Simulation summary

r2SCAN meta-GGA gives an In atom (bonded to 6 O; 3.72 Å from the defect) at an O vacancy with one H 2.3 Å away (charge -1; as H on metal; the missing O was bonded to 3 In and 1 Ga; the metals nearest to the vacant site are Ga at 1.8 Å, In at 2.1 Å, In at 2.3 Å, In at 2.7 Å and Zn at 3.0 Å) in a-In–Ga–Zn–O with cation ratio In:Ga:Zn = 3:1:2 (remark: such values missed their lab check, which had only other elements; a learned potential made the glass; the structure isn't a minimum in HSE06; it may ionize in a larger cell; metals trap two of the electrons, and in HSE06 such forms are almost never as stable as charge +1) a quadrupole coupling C_Q of ¹¹⁵In of -294 MHz and a field-gradient asymmetry η of 0.47.
LAK on r2SCAN geometries predicts that an O atom (bonded to 2 In and 1 Zn; to 2 In and 2 Zn without the defect; 3.06 Å from the defect) at an O vacancy holding one H (charge +1; as H on metal; the missing O was bonded to 3 In and 1 Zn; nearest metals In at 1.9 Å, In at 2.3 Å, In at 2.3 Å, Zn at 2.7 Å and In at 3.3 Å) in amorphous oxide of In and Zn in the atomic ratio 2:1 (remark: such values missed their lab check; a learned potential made the glass) has a quadrupole coupling C_Q of ¹⁷O of 4.98 MHz.